DFT results

DFT-r2SCAN run on Cu2RhTa (I-4m2) finished: average QTAIM charge of Ta = 1.34 e, average QTAIM charge of Rh = -0.87 e, average QTAIM charge of Cu = -0.24 e
DFT-r2SCAN run on HgK2O6Se2 (R-3m) finished: average QTAIM charge of K = 0.88 e, average QTAIM charge of Hg = 1.12 e, average QTAIM charge of Se = 1.96 e, average QTAIM charge of O = -1.13 e
DFT-r2SCAN run on CoRh3Zr4 (Pm) finished: average QTAIM charge of Zr = 1.53 e, average QTAIM charge of Co = -1.22 e, average QTAIM charge of Rh = -1.63 e
r2SCAN+rVV10 run on Na3NpO4(OH)2·6H2O (C2/c) finished: average QTAIM charge of Na = 0.89 e, average QTAIM charge of Np = 2.95 e, average QTAIM charge of O = -1.19 e, average QTAIM charge of H = 0.62 e
DFT-r2SCAN run on zavaritskite (BiFO) finished: average QTAIM charge of Bi = 2.09 e, average QTAIM charge of O = -1.27 e, average QTAIM charge of F = -0.81 e
DFT-r2SCAN run on IrNa3O8Pd3 (C2/m) finished: average QTAIM charge of Na = 0.88 e, average QTAIM charge of Pd = 1.08 e, average QTAIM charge of Ir = 1.96 e, average QTAIM charge of O = -0.98 e
DFT-r2SCAN run on Ga2La5 (Ibam) finished: average QTAIM charge of La = 0.69 e, average QTAIM charge of Ga = -1.72 e
DFT-r2SCAN run on InNb2V (P4/mmm) finished: average QTAIM charge of Nb = 0.16 e, average QTAIM charge of V = 0.29 e, average QTAIM charge of In = -0.61 e
DFT-r2SCAN run on BaCu4Se4 (I4/m) finished: average QTAIM charge of Ba = 1.46 e, average QTAIM charge of Cu = 0.40 e, average QTAIM charge of Se = -0.77 e
DFT-r2SCAN run on BaGaLa (P4/nmm) finished: average QTAIM charge of Ba = 1.02 e, average QTAIM charge of La = 0.96 e, average QTAIM charge of Ga = -1.99 e
DFT-r2SCAN run on CsIn5S8 (C2/m) finished: average QTAIM charge of Cs = 0.84 e, average QTAIM charge of In = 1.43 e, average QTAIM charge of S = -1.00 e
DFT-r2SCAN run on NiPd2S2 (Ibam) finished: average QTAIM charge of Ni = 0.42 e, average QTAIM charge of Pd = 0.26 e, average QTAIM charge of S = -0.47 e
DFT-r2SCAN run on AlTi2Zr (Cmcm) finished: average QTAIM charge of Zr = 0.49 e, average QTAIM charge of Ti = 0.40 e, average QTAIM charge of Al = -1.29 e
r2SCAN+U run on F6NaU (Fm-3m) finished: average QTAIM charge of Na = 0.92 e, average QTAIM charge of U = 3.18 e, average QTAIM charge of F = -0.68 e
DFT-r2SCAN run on V2IrGe (P21/m) finished: average QTAIM charge of V = 0.92 e, average QTAIM charge of Ir = -1.50 e, average QTAIM charge of Ge = -0.34 e
DFT-r2SCAN run on Ir2La3Si3 (Cmcm) finished: average QTAIM charge of La = 1.43 e, average QTAIM charge of Ir = -1.92 e, average QTAIM charge of Si = -0.15 e
DFT-r2SCAN run on Cu2Ti3P6TeO24 (R3) finished: average QTAIM charge of Cu = 0.90 e, average QTAIM charge of Ti = 2.45 e, average QTAIM charge of P = 3.90 e, average QTAIM charge of Te = 2.63 e, average QTAIM charge of O = -1.47 e
DFT-r2SCAN run on Al2MnTi5 (I4/mmm) finished: average QTAIM charge of Ti = 0.73 e, average QTAIM charge of Mn = -1.73 e, average QTAIM charge of Al = -0.95 e
DFT-r2SCAN run on N3SrW (P1) finished: average QTAIM charge of Sr = 1.56 e, average QTAIM charge of W = 2.47 e, average QTAIM charge of N = -1.34 e
r2SCAN+rVV10 run on Bi2Cs2LiLu (Ibam) finished: average QTAIM charge of Cs = 0.68 e, average QTAIM charge of Li = 0.87 e, average QTAIM charge of Lu = 1.53 e, average QTAIM charge of Bi = -1.88 e
r2SCAN+rVV10 run on C16H40CuN14 (I4/m) finished: average QTAIM charge of Cu = 1.05 e, average QTAIM charge of C = 0.10 e, average QTAIM charge of N = -0.34 e, average QTAIM charge of H = 0.05 e
DFT-r2SCAN run on Ga3LaMg9 (C2/m) finished: average QTAIM charge of La = 1.04 e, average QTAIM charge of Mg = 1.08 e, average QTAIM charge of Ga = -3.29 e
DFT-r2SCAN run on BaLa5Zn6 (Cmmm) finished: average QTAIM charge of Ba = 0.97 e, average QTAIM charge of La = 1.14 e, average QTAIM charge of Zn = -1.11 e
DFT-r2SCAN run on Sc3Ag4Sn4 (Immm) finished: average QTAIM charge of Sc = 1.53 e, average QTAIM charge of Ag = -0.53 e, average QTAIM charge of Sn = -0.62 e